Computed values

- exchange reaction RhCl(PF3)2(g) + Zn(C2H5)2(g) → Rh(C2H5)(PF3)2(g) + Zn(C2H5)Cl(g): ωB97X-D3(BJ) Rh-C distance (new bond in the first product) 2.06 Å, Rh-C Mayer bond order (new bond in the first product) 0.81, Hirshfeld charge on the Rh in the first product 0.04 e, Zn-Cl distance (new bond in the second product) 2.11 Å, Zn-Cl Mayer bond order (new bond in the second product) 1.02, Hirshfeld charge on the Zn in the second product 0.50 e
- the reactant complex of the gas-phase ligand exchange Rh(C2H4)2Cp + Al(CH3)3 → Rh(C2H4)2(CH3) + Al(CH3)2Cp, singlet: ωB97X-D3(BJ) Rh-C distance (bond that the reaction breaks) 2.19 Å, Rh-C Mayer bond order (bond that the reaction breaks) 2.10, Al-C distance (bond that the reaction breaks) 1.99 Å, Al-C Mayer bond order (bond that the reaction breaks) 1.07, Rh-C distance (bond that the reaction forms) 3.82 Å, Rh-C Mayer bond order (bond that the reaction forms) 0.00
- the gas-phase ligand exchange Rh(acac)(cod) + Al(CH3)3 → Rh(CH3)(cod) + Al(acac)(CH3)2, acac: acetylacetonate, cod: 1,5-cyclooctadiene: ωB97X-D3(BJ) Rh-C distance (new bond in the first product) 2.03 Å, Rh-C Mayer bond order (new bond in the first product) 0.95, Hirshfeld charge on the Rh in the first product 0.34 e, Al-O distance (new bond in the second product) 1.85 Å, Al-O Mayer bond order (new bond in the second product) 1.34, Hirshfeld charge on the Al in the second product 0.50 e
- transition state of the gas-phase ligand metathesis of Rh(CH2CHCH2)3 with Al(CH3)2Cl yielding Rh(CH2CHCH2)2Cl and Al(CH2CHCH2)(CH3)2, singlet path, step 1 of 2: ωB97X-D3(BJ) Rh-C distance (bond that the reaction breaks) 2.27 Å, Rh-C Mayer bond order (bond that the reaction breaks) 0.94, Al-Cl distance (bond that the reaction breaks) 2.21 Å, Al-Cl Mayer bond order (bond that the reaction breaks) 0.85, Rh-Cl distance (bond that the reaction forms) 3.27 Å, Rh-Cl Mayer bond order (bond that the reaction forms) 0.10
- the product complex of the gas-phase protolysis Rh(CH2CHCH2)3 + CH3OH → Rh(CH2CHCH2)2(CH3O) + CH3CHCH2, singlet: ωB97X-D3(BJ) Rh-C distance (bond that the reaction breaks) 2.46 Å, Rh-C Mayer bond order (bond that the reaction breaks) 0.61, H-O distance (bond that the reaction breaks) 2.48 Å, H-O Mayer bond order (bond that the reaction breaks) 0.00, Rh-O distance (bond that the reaction forms) 2.08 Å, Rh-O Mayer bond order (bond that the reaction forms) 0.59
- transition state of the gas-phase ligand metathesis of Rh(CH2CHCH2)3 with AlH3 yielding RhH(CH2CHCH2)2 and AlH2(CH2CHCH2), singlet path, step 1 of 2: ωB97X-D3(BJ) Rh-C distance (bond that the reaction breaks) 2.26 Å, Rh-C Mayer bond order (bond that the reaction breaks) 1.05, Al-H distance (bond that the reaction breaks) 1.61 Å, Al-H Mayer bond order (bond that the reaction breaks) 0.79, Rh-H distance (bond that the reaction forms) 2.78 Å, Rh-H Mayer bond order (bond that the reaction forms) 0.11
- reactant complex of the gas-phase protolysis RhCp(CO)2 + HCOOH → Rh(HCOO)(CO)2 + CpH, singlet: ωB97X-D3(BJ) Rh-C distance (bond that the reaction breaks) 2.22 Å, Rh-C Mayer bond order (bond that the reaction breaks) 1.80, H-O distance (bond that the reaction breaks) 0.99 Å, H-O Mayer bond order (bond that the reaction breaks) 0.91, Rh-O distance (bond that the reaction forms) 3.42 Å, Rh-O Mayer bond order (bond that the reaction forms) 0.00
- the product complex of the gas-phase silylation Rh(CH2CHCHCH2)Cp + SiH4 → Rh(CH2CHCHCH2)(SiH3) + CpH, singlet: ωB97X-D3(BJ) Rh-C distance (bond that the reaction breaks) 2.14 Å, Rh-C Mayer bond order (bond that the reaction breaks) 2.18, H-Si distance (bond that the reaction breaks) 2.62 Å, H-Si Mayer bond order (bond that the reaction breaks) 0.00, Rh-Si distance (bond that the reaction forms) 2.35 Å, Rh-Si Mayer bond order (bond that the reaction forms) 0.77